First-principles data

1. zinc-blende SiGe, B_Ge–V_Si center, an ordered alloy, charge +1, atom: B with 3 Si at 2.03 Å, part of the defect: r2SCAN meta-GGA Bader charge of B (ground state) -1.49 e
2. N on O's site in amorphous In-Ga-Zn oxide (In:Ga:Zn = 2:1:3), charge 0, with N bonded to Ga at 1.93 Å, Zn at 2.00 Å, Zn at 2.04 Å, Zn at 2.05 Å: r2SCAN meta-GGA (remark: a learned potential made the glass) Bader charge of that N -1.23 e